Computed values

The band of the antisymmetric deformation of CH3 bonded to N (mixed with the umbrella of CH3 bonded to N; the lower in wavenumber of 2 such; 3 modes per cell) at the reacting site after the step Si-H* + Hf(NEtMe)4 → Si-Hf(NEtMe)3* + HNEtMe on Si(111) with each topmost Si atom capped by a single H (simulation cell of 1.2 nm²) was studied in DFT (PBEsol) (remark: not checked against measurements; the product may have lower forms; rough, from few k-points), where its infrared band strength per cell, summed over the two in-plane axes equals 29 km/mol. The band of the symmetric C-H stretch of CH3 bonded to O (2 modes per cell) at the reacting site after the step O-H* + Si(nPr)(OMe)3 → O-Si(nPr)(OMe)2* + MeOH on amorphous SiO2 with 4.1 OH per nm² (1.5 nm² cell) was studied in DFT (PBEsol) (remark: not checked against measurements; one small patch, and a learned potential made the glass; the product may have lower forms), where its IR intensity per cell with the field normal to the surface equals 41 km/mol. The band of the rock of CH3 bonded to Si (mixed with the antisymmetric Si-C stretch of CH3 bonded to Si; the 2nd highest in wavenumber of 3 such; 2 modes per cell) at the reacting site after the step N-H* + SiMe2(NMe2)2 → N-SiMe2(NMe2)* + HNMe2 on β-Si3N4(0001) with 6.0 NH2/nm² and 6.0 NH/nm² (simulation cell of 1.5 nm²) was studied in rev-vdW-DF2 (remark: not checked against measurements; the product may have lower forms), where its IR intensity per cell with the field normal to the surface equals 7.8 km/mol.